Calculations on AgAl3Ga4La2 (space group P-4m2) with r²SCAN yield an elastic constant C11 of 119 GPa, an elastic constant C12 of 51.2 GPa, an elastic constant C13 of 54.3 GPa, an elastic constant C33 of 145 GPa, an elastic constant C44 of 48.3 GPa and an elastic constant C66 of 41.1 GPa.